Computed values

crystal; space group; case; theory; remark; result
Sc2AlSi2; P4/mbm; r2SCAN structure; HSE06 + Boltzmann transport with a constant mean free path; not checked against measurements; "three-axis average of the transverse orbital MR at a field-mean free path product of 100 T nm 1.7 %; three-axis average of the transverse orbital MR at a field-mean free path product of 1000 T nm 28 %; relative resistivity change from orbital motion in a longitudinal magnetic field, averaged over three axes at Bℓ = 100 T nm 1.0 %; relative resistivity change from orbital motion in a longitudinal magnetic field, averaged over three axes at Bℓ = 1000 T nm 19 %"
SiI3 adsorbed on Mo(111); -; -; rev-vdW-DF2; "this method missed its lab check; some starts fell apart, so it may be short-lived"; formation energy relative to HI(g), SiH₄(g) and H₂(g) -5.56 eV
reaction of Ta(CH₃)₃Cl₂ with SiH₄ to form Ta(SiH₃)(CH₃)₂Cl₂ and CH₄ in the gas phase; -; -; PBE0-D3(BJ)//ωB97X-D3(BJ); not checked against measurements; 298 K activation enthalpy for the singlet channel measured from the separated-reactant asymptote 101.7 kJ/mol
clean TiN(100); -; "reaction Zr(NMe2)4 → C8H23N4Zr* + H* (by C-H scission, on the surface's metal atoms; Zr(NMe2)4 = tetrakis(dimethylamido)zirconium) at a full inhibitor layer of aniline (bound by aniline → C6H6N* + ½ H2; 4.5 per nm²), 1.78 nm² surface unit cell"; optB88-vdW//r²SCAN+rVV10; not checked against measurements; reaction energy to the adsorbed products, relative to the separated reactants 1.48 eV
reaction Al(C2H5)2(Cp)* → Al(C2H5)(Cp)* + C2H5* on Al-terminated Al3Ti(110); -; -; harmonic transition-state theory on RPBE//rev-vdW-DF2; "the barrier may be far too high, as the path may not begin at the reactant's lowest pose; the saddle is mainly another motion than the bond's breaking"; "log10 kb (s⁻¹ per site, unit coverages) at 300 °C 5.3; log₁₀ of the surface reaction probability per collision from the gas phase at 300 °C -11.7"
amorphous 2:1:3 indium-gallium-zinc oxide; -; "O atom (bonded to 3 In and 1 Zn; 3.72 Å from the defect) at interstitial H (charge +1; as a hydroxyl; nearest metals Ga at 2.4 Å, In at 2.6 Å, In at 2.7 Å, In at 2.8 Å and In at 3.1 Å)"; LAK on r²SCAN geometries; "such values missed their lab check; a learned potential made the glass"; nuclear quadrupole coupling constant C_Q of ¹⁷O 1.91 MHz
fragmentation of gaseous VO(NH₂) into VO and NH₂⁻ upon electron capture; -; -; r²SCAN-D4//ωB97X-D3(BJ); not checked against measurements; thermodynamic energy threshold E_thr at 0 K 2.64 eV
gas-phase dissociation HNEt2 → NEt2 + H; -; parent molecule: diethylamine; r²SCAN-D4//ωB97X-D3(BJ); not checked against measurements; dissociation energy at 0 K 3.70 eV
rutile SnO₂; -; (Hᵢ + In_Sn) complex, charge 0, C1 symmetry, local vibrational mode: the highest of 3, mainly a stretch of O-H; r2SCAN meta-GGA; -; "fractional contribution of the defect's hydrogen atom to the kinetic energy of the mode 0.94; squared amplitude of the normalised mass-weighted eigenvector on one O atom at a distance of 0.98 Å from the defect H 0.06; angle between the c axis and the displacement of the defect H atom 88 deg"
the reaction W(C6H6)* → W* + C6H6* on Si-terminated tetragonal WSi2(112); -; -; harmonic transition-state theory on r²SCAN+rVV10//rev-vdW-DF2; "the same calculation in rev-vdW-DF2 missed its lab check on barriers; only an estimate, as no saddle converged"; "200 °C forward rate constant, log10(k/s⁻¹) -13.2; 300 °C forward rate constant, log10(k/s⁻¹) -8.3; 400 °C forward rate constant, log10(k/s⁻¹) -5.0; log10 kb (s⁻¹ per site, unit coverages) at 300 °C 8.8"
amorphous 3:1:2 indium-gallium-zinc oxide; -; Ga atom (bonded to 5 O at 1.87 to 2.07 Å), defect-free quenched configuration #4; HSE06 on r²SCAN geometries; "such values missed their lab check; a learned potential made the glass"; ⁷¹Ga quadrupole coupling constant (C_Q) -13.6 MHz
uncovered Ru(0001) compared with a SiOCH surrogate, methylated amorphous SiO₂ carrying 2.8 Si-bound CH₃ and 1.4 OH per nm²; -; "initial uptake of bis(acetylacetonato)dicarbonylruthenium after the inhibitor aniline (100 Pa; a layer with a one-molecule gap in each cell wherever it stays), precursor gas at 10 Pa"; transition-state theory on rev-vdW-DF2//r²SCAN+rVV10 (no better than guessing on published processes); "this method missed its lab check on sticking probabilities; first steps on ideal surfaces, not a film's selectivity; one patch of a glass that a learned potential made; the slab may have a lower form; this approach missed its lab check on selectivity; uptake on Ru(0001) may be too high; uptake on SiOCH is rough"; "log10[uptake rate on Ru(0001) / uptake rate on SiOCH] at 150 °C 12.4; log10[uptake rate on Ru(0001) / uptake rate on SiOCH] at 250 °C 11.4; log10[uptake rate on Ru(0001) / uptake rate on SiOCH] at 350 °C 10.7"
amorphous 1:1:2 indium-gallium-zinc oxide; -; "O atom (bonded to 1 In and 3 Zn; 3.96 Å from the defect) at interstitial H (charge -1; as a hydroxyl; nearest metals Ga at 2.5 Å, In at 2.7 Å, Ga at 2.8 Å, In at 3.0 Å and Zn at 3.1 Å)"; r2SCAN meta-GGA; "not checked against measurements; a learned potential made the glass; the structure isn't a minimum in HSE06; metals trap two of the electrons, and in HSE06 such forms are almost never as stable as charge +1; includes a lasting rearrangement of the glass; without the cell's charged background, about 0.2 eV higher per unit of positive charge; with the core hole its sign may differ"; "O 1s BE shift (initial state only) vs. mean O BE of the defect-free film 0.29 eV; initial-state chemical shift of the O 1s XPS binding energy from the same atom's defect-free value -0.06 eV"
hydroxylated monoclinic ZrO2(-111), with 4.5 bridging OH per nm²; -; "tetrakis(dimethylamido)hafnium adsorbed on a full inhibitor layer of butanethiol (bound by BuSH + OH* → C4H9S* + H2O; 3.0 per nm²), 1.33 nm² cell"; ωB97M-V//r²SCAN+rVV10; not checked against measurements; adsorption energy for molecular (undissociated) adsorption, negative if favorable -1.17 eV
gas-phase reaction BCl2(NEtMe) → BCl2(NHMe) + C2H4; -; -; transition-state theory on CCSD(T)//PBE0-D3(BJ); not checked against measurements; "common logarithm of the unimolecular rate coefficient in the high-pressure limit (s⁻¹), 200 °C -24.9; common logarithm of the unimolecular rate coefficient in the high-pressure limit (s⁻¹), 300 °C -18.1; common logarithm of the unimolecular rate coefficient in the high-pressure limit (s⁻¹), 400 °C -13.3"
aqueous reaction H3PO4 + Zn(OH)(OIn(OH)2(H2O))(H2O)2 → P(O)(OH)2(OIn(OH)2(H2O)) + Zn(OH)2(H2O)2; -; 1 mol dm⁻³ in pure water, undissociated forms, no explicit solvent; r²SCAN-D4/SMD//B3LYP-D4; checked against only a few measurements; ΔG_rxn at 25 °C 19.8 kJ/mol
amorphous 1:3:2 indium-gallium-zinc oxide; -; "In atom (neighbours O at 2.00, 2.13, 2.17, 2.19 and 2.21 Å; nearest metal Ga at 3.05 Å; 5.24 Å from the defect) at an O vacancy holding one H (charge 0; as H on metal; the missing O was bonded to 1 In and 2 Ga; nearest metals Ga at 1.6 Å, Ga at 1.9 Å, In at 2.5 Å, Zn at 3.3 Å and In at 3.5 Å)"; HSE06 on r²SCAN geometries; "not checked against measurements; a learned potential made the glass; it may ionize in a larger cell; this method's Ga and In couplings were 30 to 70% too small in two measured radicals; the isotropic part lacks core polarization; this form is never the stable one in HSE06"; "A_iso(¹¹⁵In) 61.6 MHz; principal ¹¹⁵In hyperfine coupling constant of least magnitude 60.2 MHz; principal hyperfine parameter Aii of ¹¹⁵In (second largest in magnitude) 60.4 MHz; A_max(¹¹⁵In) (hyperfine principal value of largest magnitude) 64.3 MHz"
amorphous indium zinc oxide with an atomic In:Zn ratio of 1:1; -; 36 Zn atoms, defect-free quenched configuration #4; r2SCAN meta-GGA; "such values missed their lab check; a learned potential made the glass"; "avg. ⁶⁷Zn QCC magnitude (C_Q, all sites) 21.6 MHz; ⁶⁷Zn QCC C_Q (mean magnitude over the 32 atoms with oxygen coordination number 4) 21.8 MHz; ⁶⁷Zn QCC C_Q (mean magnitude over the 4 atoms with oxygen coordination number 5) 20.4 MHz"
SiMe3(NHSiMe3) adsorbed on bare W(110); -; 0.88 intact molecules per nm²; r²SCAN+rVV10; at best metastable, as a reacted form is lower in r2SCAN+rVV10; "shortest bond from adsorbate C to surface W 2.65 Å; shortest bond from adsorbate N to surface W 2.56 Å; shortest bond from adsorbate H to surface W 2.17 Å; largest Δd(Si-N) on adsorption 0.070 Å; largest Δd(C-H) on adsorption 0.026 Å; largest Δd(N-H) on adsorption 0.017 Å"
the gas-phase ion-pair formation e⁻ + Co(acac) → Co⁺ + acac⁻ + e⁻; -; acac: acetylacetonato; r²SCAN-D4//ωB97X-D3(BJ); not checked against measurements; thermodynamic energy threshold E_thr at 0 K 9.13 eV
the reaction SiH3CH3* → CH3* + SiH3* on Si-terminated IrSi(011) (axes b < a < c); -; -; harmonic transition-state theory on RPBE//rev-vdW-DF2; "it probably has a faster way to split; further bonds break past the saddle; the reactant is unbound in this method, so this means little"; "200 °C forward rate constant, log10(k/s⁻¹) -6.1; 300 °C forward rate constant, log10(k/s⁻¹) -2.9; 400 °C forward rate constant, log10(k/s⁻¹) -0.7"
a-InGaZnO₄ (cooling rate 3 K/ps); -; Zn atom (bonded to 4 O at 1.97 to 2.05 Å), defect-free quenched configuration #3; LAK on r²SCAN geometries; "such values missed their lab check; a learned potential made the glass"; C_Q (e²qQ/h) of ⁶⁷Zn -17.5 MHz
P-doped (101̄1)[12̄10] symmetric tilt grain boundary in hcp Ru; -; sitting substitutionally on Ru positions, solute excess counted as 7.6 solute atoms per nm²; r²SCAN + Landauer transport; "this method missed its lab check on pure metals' clean boundaries; may not be converged"; "added area-specific resistance vs. the undoped boundary 0.37 fΩ m²; Sharvin-corrected specific resistance 0.654 fΩ m²; mean electron reflection probability 51.5 %; Landauer conductance per unit cross-sectional area 0.7873 ×10¹⁵ S/m²"
gas-phase electron-impact dissociative ionization e + Y(SH)₃ → Y(SH)₂⁺ + SH + 2e; -; -; ωB97M-V//ωB97X-D3(BJ); not checked against measurements; thermodynamic energy threshold E_thr at 0 K 10.32 eV